First-principles data

Q: What does WC give for Y2Ni4AlSi3 (space group P-4m2, No. 115)?
A: The density of states N(E) averaged over approximately EF ± 0.2 eV is 0.543 states/eV per atom.

Q: What does HSEsol give for ZnZr4In5 (space group P4/mmm, No. 123)?
A: The theoretical energy band gap is 0.00 eV.